gaseous Ge(OH), name: hydroxogermanium
functional: binary-encounter-Bethe (BEB) theory on G0W0 levels//ωB97X-D3(BJ)
remark: not checked against measurements
electron-impact ionization rate constant (Maxwellian EEDF, Te = 2 eV): 6.9e-16 m³/s
electron-impact ionization rate constant (Maxwellian EEDF, Te = 3 eV): 3.3e-15 m³/s
electron-impact ionization rate constant (Maxwellian EEDF, Te = 5 eV): 1.4e-14 m³/s
electron-impact ionization rate constant (Maxwellian EEDF, Te = 10 eV): 5.4e-14 m³/s